Computed values

Task: estimate the r2SCAN+rVV10 result for monoclinic CuCrO5As [C2/c].
Answer: density 4.89 g/cm³ and cohesive energy 4.69 eV/atom

Q: What does r2SCAN+rVV10 give for monoclinic ZrSrGeO5 [C2/c]?
A: The shear modulus is 37 GPa and the Young's modulus is 101 GPa.

Task: estimate the r2SCAN with spin-orbit coupling, self-consistent result for LaMnTl [P4/nmm].
Answer: self-consistent anisotropy constant K in r2SCAN 0.46 MJ/m³ and self-consistent anisotropy energy per magnetic atom in r2SCAN 0.234 meV

Q: What does HSE06 give for monoclinic KMgH6B [Cm]?
A: The theoretical band gap is 2.90 eV.